DFT results

Q: What does r²SCAN+rVV10 give for LaI$_{2}$Cl(011) surface (Cmcm)?
A: The surface energy per unit area is 0.1 J m-2.